cadmium zinc selenide CdZnSe2 (R3m), (11-20) surface, 8.4 Å film
functional: revPBE+D3(BJ)
remark: doubtful: it includes the strain energy of another functional's geometry
specific surface energy: 0.5 J/m²

Pt3SSe5 (R3), 2D slab, 3 layers
functional: PBE+D3(BJ)
remark: doubtful
electron affinity: 4.9 eV

BiSSbTe2 (R3m)
functional: PET-OMAD-S+D3(BJ) (machine-learned potential)
incompressibility: 49 GPa

Ge6Si (C2/m), neutral point defect V_Ge (site 6 of 6), 56-atom cell, Si-rich
functional: DFT-PBE
remark: doubtful
E_f: 2.1 eV